Calculated properties

compound, case, functional, remark, result
"amorphous Si₃N₄ with NH₂ and NH surface densities of 4.3 and 4.3 nm⁻², respectively", "surface N atom (bonded to Si, and to Mo of the adsorbate; 0.6 Å below the adsorbate-free surface's top heavy atom) beside reacted MoF6 (split into F5Mo (on N) and F (on Si)), adsorption density 0.86 nm⁻²", HSE06 ΔSCF on r²SCAN+rVV10 geometries, "its lab check passed, but had no case like this; one small patch, and a learned potential made the glass; the surface is metastable, as it has a lower form; other products may be lower; less sure, as electrons probably drifted into a level that the hole pulls down", "core-level N 1s binding energy (from the vacuum level of the adsorbate-free surface, calibrated to one measured line) 401.68 eV; core-level N 1s binding-energy shift (relative to the substrate's own line) 0.61 eV"
bare RuAl (110) substrate, "N atom (bonded to 2 C, and to Al and Ru of the surface) of intact adsorbed pyridine, adsorption density 1.00 nm⁻²", r²SCAN ΔSCF on r²SCAN+rVV10 geometries, "its lab check passed, but had no case like this", "core-level N 1s binding energy (from the Fermi level, calibrated to one measured line) 398.35 eV"
bare α-Al₂O₃ (0001) substrate, "N atom (bonded to 2 C and Hf) of intact adsorbed Hf(NEtMe)4, adsorption density 0.73 nm⁻²", PBEsol ΔSCF on r²SCAN+rVV10 geometries, "its lab check passed, but had no case like this", "core-level N 1s binding energy (from the vacuum level of the adsorbate-free surface, calibrated to one measured line) 402.75 eV"
"Ir(111), with a quarter layer of O in fcc hollows (2×2)", "N atom (in C10H28N5Ta; bonded to H, 2 C and Ta) of reacted Ta(NMe2)5 (split into C10H28N5Ta (on Ir and O) and 2 × H (on Ir)), coverage 0.98 per nm²", PBEsol ΔSCF on r²SCAN+rVV10 geometries, "its lab check passed, but had no case like this; other products may be lower", "core-level N 1s binding energy (from the Fermi level, calibrated to one measured line) 399.46 eV"
"Ru(0001), with a quarter layer of O in hcp hollows (2×2)", "N atom (in H4NSi3; bonded to 3 Si, and to 2 Ru of the surface) of reacted trisilylamine (split into H4NSi3 (on O and Ru) and 5 × H (on Ru)), coverage 0.99 per nm²", r²SCAN ΔSCF on r²SCAN+rVV10 geometries, "its lab check passed, but had no case like this; other products may be lower", "core-level N 1s binding energy (from the Fermi level, calibrated to one measured line) 397.30 eV"
bare AlN (101̄0) substrate, "surface N atom (bonded to H and 3 Al; level with the adsorbate-free surface's top heavy atom) beside reacted H2S (split into SH (on Al) and H (on N)), adsorption density 1.08 nm⁻²", r²SCAN ΔSCF on r²SCAN+rVV10 geometries, "its lab check passed, but had no case like this; other products may be lower", "core-level N 1s binding energy (from the vacuum level of the adsorbate-free surface, calibrated to one measured line) 402.31 eV; core-level N 1s binding-energy shift (relative to the substrate's own line) 1.20 eV; initial-state part of the N 1s shift (relative to the substrate's own line) 0.49 eV; final-state (screening) part of the N 1s shift (relative to the substrate's own line) 0.71 eV"
Si-terminated bare CoSi₂(111) surface (outermost trilayer Si-Co-Si), "N atom (bonded to 2 H, and to Si and Co of the surface) of intact adsorbed NH2, adsorption density 0.91 nm⁻²", RPBE ΔSCF on r²SCAN+rVV10 geometries, "its lab check passed, but had no case like this", "core-level N 1s binding energy (from the Fermi level, calibrated to one measured line) 398.74 eV"
clean (110) surface of tungsten, "N atom (bonded to 3 C, and to W of the surface; one of 2 alike) of intact adsorbed 1,3-dimethylimidazol-2-ylidene, adsorption density 0.88 nm⁻²", RPBE ΔSCF on r²SCAN+rVV10 geometries, "its lab check passed, but had no case like this", "core-level N 1s binding energy (from the Fermi level, calibrated to one measured line) 400.20 eV"